* In3La2Mg (Fmmm): DFT (r2SCAN) cell volume per atom 28.3 Å³/atom
* BrCl6Nb3S (P3m1): hybrid DFT (HSE06) computed smallest direct band-gap energy Eg,dir 1.71 eV, computed band gap in the presence of spin-orbit coupling 1.71 eV
* LaAgZn3 (Cmcm): DFT (r2SCAN) bulk modulus 76 GPa
* CsZnUSe3 (Cmcm): r2SCAN+rVV10 ΔEf -1.36 eV atom⁻¹